Calculated properties

BEEF-vdW predicts that 1T-SiTe2 (P-3m1) (+1.5% uniaxial strain along [11-20]) has a calculated E_gap of 0.00 eV.
r2SCAN gives Ta₂NbRu₃ (P4/mmm) a calculated E_gap of 0.00 eV.
PBEsol gives MoFeIr2 (P4/mmm) (-1.2% uniaxial strain along [001]) a calculated E_gap of 0.00 eV.
PBEsol predicts that TaNb₃As₂Sb₂ (Cm) has a calculated E_gap of 0.00 eV.
LC-ωPBE predicts that S (C2/c) has a calculated E_gap of 7.96 eV. When S (Fddd) is measured, the band gap is 2.5 eV.
PBEsol predicts that MgNi₄Ga₃ (R3̄m) (under an applied pressure of 2 GPa) has a calculated E_gap of 0.00 eV.
HSE06 gives Au₃In₂ (R3̄m) a calculated E_gap of 0.00 eV.
HSE06 predicts that Pd₃Si (Pm3̄m) (in the unit cell of Ni₃Si) has a calculated E_gap of 0.00 eV.